Calculated properties

crystal	system	method	remark	result
zincblende BN	interstitial H atom complexed with an interstitial H atom, charge 0, atom: N with 1 H at 0.99 Å and 3 B at 1.54 Å, 1.0 Å from the defect	DFT (r2SCAN)	-	Bader charge of N (ground state) -1.87 e; change in the Bader charge of N (from the perfect crystal) 0.32 e
hydroxylated monoclinic HfO$_{2}$ (-111) facet with 2.3 terminal OH and 2.3 μ-OH groups per nm²	N atom (in C10H24MoN3; bonded to C and Mo, and to Hf of the surface) of the adsorbed product of the step O-H* + Mo(NtBu)2(NMe2)2 → O-Mo(NtBu)2(NMe2)* + HNMe2, coverage 0.76 × 10¹⁴ cm⁻²	r2SCAN on r2SCAN+rVV10 geometries	the product may have lower forms	Bader charge of N (ground state) -1.22 e; Bader charge of N (with the core hole, counting its charge) -1.15 e; adsorbate's gain of Bader electrons with the core hole (which overstates the charge transfer) 0.31
adsorbate-free (111) surface of CoSi$_{2}$ with Si/Co/Si as its top three atomic layers	N atom (bonded to 2 C and Si, and to Si of the surface) of intact adsorbed SiMe3(NMe2), coverage 0.91 × 10¹⁴ cm⁻²	r2SCAN on r2SCAN+rVV10 geometries	-	Bader charge of N (ground state) -1.55 e; Bader charge of N (with the core hole, counting its charge) -1.35 e; adsorbate's gain of Bader electrons with the core hole (which overstates the charge transfer) 0.34
amorphous Al2O3 with 7.2 F per nm²	N atom (bonded to H and 2 C, and to Al of the surface) of intact adsorbed HNMe2, coverage 0.90 per nm²	r2SCAN on r2SCAN+rVV10 geometries	one small patch, and a learned potential made the glass; the surface is metastable, as it has a lower form	Bader charge of N (ground state) -1.29 e; Bader charge of N (with the core hole, counting its charge) -1.24 e; adsorbate's gain of Bader electrons with the core hole (which overstates the charge transfer) 0.11
β-Si3N4(0001) with 6.0 NH2 and 6.0 NH per nm²	N atom (in C2H10HfN3; bonded to 2 C and Hf; accepting an H bond from N) of the adsorbed product of the step N-Hf(NH2)(NMe2)2* + NH3 → N-Hf(NH2)2(NMe2)* + HNMe2 (earlier: Hf(NMe2)4 binds at N-H and loses NMe2 as HNMe2, then NH3 replaces the grafted group's NMe2 with NH2, releasing HNMe2), coverage 0.67 per nm²	r2SCAN on r2SCAN+rVV10 geometries	the product may have lower forms	Bader charge of N (ground state) -1.30 e; Bader charge of N (with the core hole, counting its charge) -1.20 e; adsorbate's gain of Bader electrons with the core hole (which overstates the charge transfer) 0.16
amorphous InGaZnO$_{4}$ surface with OH at an areal density of 6.9 nm⁻²	N atom (bonded to 2 C and Si, and to Ga of the surface) of intact adsorbed SiH3(NMe2), coverage 0.86 × 10¹⁴ cm⁻²	r2SCAN on r2SCAN+rVV10 geometries	one small patch, and a learned potential made the glass; the surface is metastable, as it has a lower form; partly dissociated, with a bond stretched by over 18%	Bader charge of N (ground state) -1.36 e; Bader charge of N (with the core hole, counting its charge) -1.25 e; adsorbate's gain of Bader electrons with the core hole (which overstates the charge transfer) 0.25
α-cristobalite SiO2(101) with 4.9 single silanols per nm²	N atom (in C8H14HfNO; bonded to 2 C and Hf) of the adsorbed product of the step O-Hf(C5H5)(NMe2)2* + MeOH → O-Hf(C5H5)(NMe2)(OMe)* + HNMe2 (earlier: HfCp(NMe2)3 binds at O-H and loses NMe2 as HNMe2), coverage 0.61 per nm²	r2SCAN on r2SCAN+rVV10 geometries	the product may have lower forms	Bader charge of N (ground state) -1.29 e; Bader charge of N (with the core hole, counting its charge) -1.20 e; adsorbate's gain of Bader electrons with the core hole (which overstates the charge transfer) 0.10
adsorbate-free Ru(0001)	N atom (bonded to 2 C and Zr) of intact adsorbed Zr(NMe2)4, coverage 0.99 × 10¹⁴ cm⁻²	r2SCAN on r2SCAN+rVV10 geometries	the hole is probably overscreened in this small cell; a charge-transfer final state, so the main line may lie higher	Bader charge of N (with the core hole, counting its charge) -1.19 e; adsorbate's gain of Bader electrons with the core hole (which overstates the charge transfer) 0.75